DFT results

gaseous NbF5(AsH3)⁺, doublet, in loosely held pieces, cation of: (arsine)pentafluoroniobium | ωB97X-D3(BJ) | stockholder (Hirshfeld) charge on Nb 1.21 e | least positive fluorine partial atomic charge (Hirshfeld) -0.25 e | Hirshfeld charge of the most positive fluorine atom -0.18 e | Hirshfeld spin population ρ_spin(Nb) 0.01 | min. Hirshfeld spin on one F atom 0.00 | max. Hirshfeld spin on any one F atom 0.08
the reaction CH2CH(CH2)O* + O* → CH2CH(CH)O* + OH* on Mo(321) | rev-vdW-DF2 | r(C···H) of the scissile bond in the transition structure 1.63 Å | d_TS(H-O), forming bond 1.29 Å | magnitude of the imaginary vibrational wavenumber at the saddle point, slab kept rigid 1537 cm^-1 | net charge on the adsorbate at the saddle point (Bader partitioning) -2.48 e | ZPE correction to the forward barrier -0.14 eV
3C-silicon carbide (F-43m, cubic), Zr(C), charge state 0, off-center Zr resembling a vacancy-interstitial pair, defect density 1e20 cm⁻³ | PBEsol (partly with r²SCAN force constants) + T-matrix and Boltzmann transport (remark: the same calculation in r2SCAN missed its lab check; may not be converged in the phonon mesh; from a small supercell, whose images affect the defect strongly) | LTC at 300 K with the defect modelled solely by its mass difference ΔM 199 W/mK | lattice thermal conductivity at 300 K with defect scattering from force-constant changes only 168 W/mK
zinc-blende AlAs (F-43m), Mg on Al's site | DD-RSH-CAM (remark: this charge state isn't settled) | nearest-neighbour distance d_NN of Mg (neighbour: As), charge 0 2.52 Å | Mg displacement from the ideal lattice site, charge state 0 0.00 Å
C at the coincidence interface of Cu(111) with two sheets of graphene, area per solute 0.66 nm², commensurate at 12:13 surface cells, twist angle of 16.1°, in-plane strains of -1.5% and -1.5% in the graphene | r²SCAN+rVV10 (remark: not checked against measurements; an idealized interface, with no sites tried inside the graphene; may not be fully relaxed) | free-surface segregation energy from an interstitial site in bulk Cu (negative if bound) (solute on the graphene fracture surface) 4.05 eV
HNEtMe adsorbed on amorphous Al2O3 with 7.2 OH per nm², adsorbed without dissociation, 0.90/nm² | r²SCAN+rVV10 (remark: not checked against measurements; one small patch, and a learned potential made the glass; the surface is metastable, as it has a lower form) | energy of adsorption, negative when adsorption is favorable -1.50 eV
a free-standing (101) film of 16 cation layers cut from polar orthorhombic (Pca21) Hf0.5Zr0.5O2, polar axis c, Hf and Zr in alternate planes, bare | r²SCAN+rVV10 (remark: not checked against measurements; it may have no barrier to the lower form; only metastable) | out-of-plane distance between metal-ion layers 13 and 14, numbered from the positively poled face 1.876 Å | out-of-plane distance between metal-ion layers 14 and 15, numbered from the positively poled face 1.936 Å | out-of-plane distance between metal-ion layers 15 and 16, numbered from the positively poled face 1.607 Å
clean (100)-oriented TiN surface, surface Ti atom (bonded to 5 N, and to S of the adsorbate; 0.1 Å below the adsorbate-free surface's top heavy atom) beside intact adsorbed H2S, adsorption density 0.86 nm⁻² | r²SCAN ΔSCF on r²SCAN+rVV10 geometries (remark: its lab check passed, but had no case like this) | Ti 2p3/2 core-level shift with respect to the substrate line 0.06 eV | initial-state contribution to the Ti 2p3/2 core-level shift relative to the substrate peak 0.13 eV | final-state relaxation term in BE(Ti 2p3/2) − BE(substrate Ti 2p3/2) -0.07 eV
pseudomorphically strained Pd thin film on an adsorbate-free Ta-terminated θ-TaN(0001) substrate, 2 ML | r²SCAN+rVV10 (remark: the slab's magnetism may be an artefact) | work function Φ 5.39 eV | shortest adlayer–Ta(substrate) interatomic distance, first adlayer 2.70 Å | first-layer Bader charge per atom -0.41 e | abs(m_s) per atom in the topmost layer, Hirshfeld partitioning 0.00 Bohr magnetons | first moment of the top layer's d-projected DOS relative to E_F -1.42 eV
amorphous InGaZnO4 of low density (5.24 g/cm³), O atom (bonded to 2 In and 1 Zn; to 3 In without the defect; 2.59 Å from the defect) at an O vacancy holding one H (charge +1; as H on metal; the missing O was bonded to 1 In and 2 Zn; nearest metals In at 1.9 Å, Zn at 2.2 Å, Zn at 2.3 Å, Zn at 3.3 Å and In at 4.1 Å) | r2SCAN (remark: not checked against measurements; a learned potential made the glass; includes a lasting rearrangement of the glass; without the cell's charged background, about 0.2 eV higher per unit of positive charge; with the core hole its sign may differ) | O 1s XPS binding energy shift (initial-state approximation) referenced to the mean of all O sites in the defect-free film -0.13 eV | initial-state O 1s core-level shift (CLS) from the same atom's binding energy in the pristine structure 0.25 eV
a-SiO₂ with a surface OH coverage of 4.1 per nm², RuO4 adsorbed on a full inhibitor layer of trimethoxy(propyl)silane (bound by Si(nPr)(OMe)3 + H* → SiC5H13O2* + CH4O; 2.8 per nm²), less one molecule per cell,, 1.45 nm² supercell | transition-state theory on r²SCAN+rVV10 (remark: not checked against measurements; one patch of a glass that a learned potential made; the slab has a lower form; with estimated vibrations) | Arrhenius activation energy E_a,des for desorption of the intact molecule, T = 250 °C 0.57 eV | log10 of the attempt frequency for molecular desorption in s⁻¹ at 250 °C 15.4 | log10 of the first-order rate constant for molecular desorption in s⁻¹ at 150 °C 8.6 | log10 of the first-order rate constant for molecular desorption in s⁻¹ at 250 °C 9.9 | log10 of the first-order rate constant for molecular desorption in s⁻¹ at 350 °C 10.8
an O vacancy near the interface of amorphous SiO2 on amorphous InGaZnO4 (model 2), 0.4 Å into the amorphous SiO2 from interface 1, total charge +1, reaction: H in the O vacancy → the vacancy + H on a nearby anion | HSE06 (remark: one path at one site in one model; an end point may not be fully relaxed; may include a change elsewhere in the stack; more than one step, with one saddle converged; not checked against measurements) | E_a (forward) 2.41 eV
dipolar dissociation (DD) channel e⁻ + SF₃Br → Br⁻ + [SF₃]⁺ + e⁻ (gas phase) | r²SCAN-D4//ωB97X-D3(BJ) (remark: not checked against measurements) | reaction threshold energy from thermochemistry at 0 K 7.02 eV
polar Pca2₁ ZrO₂ containing Al on 6.25% of cation sites together with compensating O-site vacancies on 1.56% of O sites, one Zr₃₀Al₂O₆₃ quasi-random supercell as a single-domain (111) film, equibiaxial strain of +2%, Voigt axes set with 1 on the long axis and 3 on the polarization vector counted from the fluorite structure | PBEsol (remark: not checked against measurements) | piezoelectric tensor element e31 -3.22 C/m² | piezoelectric tensor element e32 -3.26 C/m² | piezoelectric tensor element e15 -0.60 C/m² | piezoelectric tensor element e24 0.94 C/m²
the aqueous cleavage of the Zr-N bond of Zr(OH)3-NH2 (a cluster model of the oxidised surface of a nitride of Zr) by H3PO4, 3 further explicit waters, etchant at 1 mol/L, a path on which the metal first binds the new group | ωB97M-V/SMD//B3LYP-D4 (remark: this method missed its lab check; the metal has fewer neighbors than in many solids, so may react far more easily than its film; the metal may hold too few waters; ωB97M-V's barriers on metals are below measured ones) | ΔG‡(25 °C, largest rise from reactants or any earlier minimum) 47.2 kJ mol⁻¹ | log10(k_Eyring/s⁻¹) per bond at 25 °C with 1 mol/L etchant 4.5
[1-10] Σ3 asymmetric tilt GB of face-centered cubic Al, boundary plane (55-7)/(-1-13) | LAK + Landauer transport (remark: the same calculation in r2SCAN missed its lab check; a lower structure may exist) | specific resistance 0.274 fΩ m² | mean electron reflection probability for incidence from the (55-7) grain 26.7 % | mean electron reflection probability for incidence from the (-1-13) grain 28.6 % | area-normalised Landauer conductance, G/A 1.009 ×10¹⁵ S/m²
(41-51) twin grain boundary in hcp ruthenium | PBEsol + Landauer transport (remark: the same calculation in r2SCAN missed its lab check) | specific resistance 0.759 fΩ m² | mean reflection coefficient for electrons 52.5 % | area-normalised Landauer conductance, G/A 0.6918 ×10¹⁵ S/m²
β-Si3N4 (P63/m), Mg on Si's site next to O on N's site, charge +1, spin 1, on the N site with 3 Si at a mean 1.74 Å, about C1 symmetry, nucleus: N with 3 Si at 1.74 to 1.77 Å, 2.84 Å from the atom with the most spin | HSE06 | isotropic hyperfine parameter A_iso of ¹⁴N 3.47 MHz | ¹⁴N anisotropic hyperfine constant b (A∥ = a + 2b) 2.79 MHz | ¹⁴N nuclear quadrupole coupling constant -1.36 MHz | asymmetry parameter η 0.03 | spin-up minus spin-down electron count in the atom's Voronoi cell 0.097 electrons | local s-channel spin population (PAW-sphere projection) 0.004 electrons
reaction SnH₂I₂(g) → SnH₂I(g) + I(g) | PBE0-D3(BJ)//ωB97X-D3(BJ) (remark: not checked against measurements) | bond dissociation energy D_0 2.65 eV
gaseous Sb(SH)3, name: tris(sulfanyl)antimony | ωB97M-V without VV10//ωB97X-D3(BJ) | dipole moment 1.59 D
Pd2Al3 (P-3m1), Pd on Al's site paired with one Al vacancy | RPBE + transition-state theory with r²SCAN vibrations (remark: the same calculation in r2SCAN missed its lab check on diffusion in compounds; its lowest form is 2 × Al vacancy plus Pd interstitial; a lower path may exist) | lg D of the defect itself, ⊥ c, 300 °C, D in cm² s⁻¹ -10.6
interstitial H in amorphous In2O3, 180-atom sample no. 2 | HSE06 (remark: a learned potential made the glass; the activation energy is too high, to judge by measurements) | long-range E_m from the lowest-energy site in the +1 charge state 1.36 eV
[TiF₇]³⁻ trianion in the aqueous phase, pentagonal bipyramidal, S = 0 | ωB97M-V/SMD//B3LYP-D4 with no outer waters | IAO-derived charge on the titanium atom 1.68 e | ⟨q_IAO⟩ of the F ligands -0.67 e
Al on Ta's site in amorphous Ru50Ta50, mean over sites | PBEsol on r²SCAN geometries (remark: not checked against measurements; a learned potential made the glass; only 1 site gave a value; sites were chosen for an easy hop of the host's atom) | defect-pair binding energy with a neighbouring V_Ta (positive: attractive, negative: repulsive) 0.02 eV
CH2CC adsorbed on N-terminated ε-TaN(10-11) | RPBE//rev-vdW-DF2 (remark: the same calculation in rev-vdW-DF2 missed its lab check) | formation energy relative to CH₄(g) and H₂(g) 3.39 eV
gas-phase protolysis Si(CH3)3(N(CH3)2) + HI → SiI(CH3)3 + HN(CH3)2 | transition-state theory with Eckart tunneling on PBE0-D3(BJ)//ωB97X-D3(BJ) (remark: the same calculation in ωB97M-V missed its lab check on rates; overstated, as the saddle lies below the reactants) | log10(k_∞/cm³ molecule⁻¹ s⁻¹) at 100 °C -15.4 | log10(k_∞/cm³ molecule⁻¹ s⁻¹) at 200 °C -15.2 | log10(k_∞/cm³ molecule⁻¹ s⁻¹) at 300 °C -15.1 | log10(k_∞/cm³ molecule⁻¹ s⁻¹) at 400 °C -14.9
monoclinic hafnium dioxide, Fᵢ, μ_tot(q = 0) = 1 μB, μ_tot(q = -1) = 0 μB, q = 0 in a metastable atomic configuration | HSE06 (remark: from an extrapolated curve; such barriers missed their lab check, and real ones can be far lower) | Marcus-theory energy barrier to electron capture, initial charge 0 1.43 eV
the aqueous cleavage of the Ge-Si bond of Ge(OH)3-SiH3 (a cluster model of SiGe) by HF2⁻, 3 further explicit waters, etchant at 1 mol/L, associative path | LC-ωPBE-D3(BJ)/SMD//B3LYP-D4 (remark: this method missed its lab check) | relative Gibbs energy of the pre-reactive complex (25 °C, separated reactants as zero) 17.3 kJ mol⁻¹ | ΔG of TS1 for Ge-F bond formation at 25 °C with respect to the separate reactants 48.7 kJ mol⁻¹ | relative Gibbs energy of intermediate 1 (adduct, 25 °C, separated reactants = 0) 28.4 kJ mol⁻¹ | free energy of the second transition state (Ge–Si bond breaking) relative to the isolated reactants at 25 °C 165.2 kJ mol⁻¹ | G_rel of intermediate 2 after bond scission and attachment of a new group to the center (25 °C, reference: separated reactants) 155.5 kJ mol⁻¹ | Gibbs free energy change at 25 °C from the separated reactants to the third transition state (2 H transfers) 168.2 kJ mol⁻¹
gaseous TaMe3, name: trimethyltantalum | ωB97M-V//ωB97X-D3(BJ) (remark: a ground state's spin is unsure; spin-contaminated) | singlet–triplet electronic energy gap (E_T − E_S) 0.10 eV
the gas-phase ligand exchange IrF6 + SiH2Cl2 → IrClF5 + SiH2ClF | PW6B95-D3(BJ)//ωB97X-D3(BJ) (remark: not checked against measurements; strong spin-orbit coupling is left out) | enthalpy change of the reaction at 298 K -84.0 kJ mol⁻¹
Si-H bond cleavage in Si(GeH₃)₃-H (SiGe cluster model) by aqueous OH⁻, explicit solvation by 3 further H2O, 1 mol dm⁻³ etchant, by an associative mechanism | PBE0-D3(BJ)/SMD//B3LYP-D4 (remark: this method missed its lab check; in ωB97M-V/SMD it lies below a neighboring minimum, so is no barrier from that side) | ΔG‡ for H transfer via TS3 measured from the separated reactants at 25 °C 57.6 kJ mol⁻¹
O₂_i molecule in a-In-Ga-Zn-O at an In:Ga:Zn atomic ratio of 1:1:4, averaged over sites adjacent to voids, E_F at the CBM, relative to O₂ gas | HSE06 (remark: a learned potential made the glass; not checked against measurements, and a related check on crystals missed; without dispersion) | E^f (q = 0) 1.02 eV | E^f (q = -1) 0.16 eV | E^f (q = -2) -0.18 eV